Computed values

crystal	case	functional	remark	surface work function prior to functionalisation [eV]
bare Cu(100)	ordered monolayer of the alkyne C20H38 (R-C≡CH → RCC* + ½ H2, R = octadecyl), 5.26 molecules per nm², 2 per cell	optB88-vdW on rev-vdW-DF2 geometries	not checked against measurements; noisy by about 0.05 eV	4.83
(111) face of bare gold	ordered monolayer of the thiol C7H8S (R-SH → RS* + ½ H2, R = benzyl), 3.43 molecules per square nanometre, with 1 in the computational cell	r²SCAN+rVV10 on rev-vdW-DF2 geometries	not checked against measurements; without the herringbone reconstruction	5.26
(110) face of bare molybdenum	ordered monolayer of the carboxylic acid C11H5F17O2 (R-COOH → RCOO* + ½ H2, R = 1H,1H,2H,2H-perfluorodecyl), 2.38 molecules per square nanometre, with 1 in the computational cell	r²SCAN+rVV10 on rev-vdW-DF2 geometries	not checked against measurements	4.76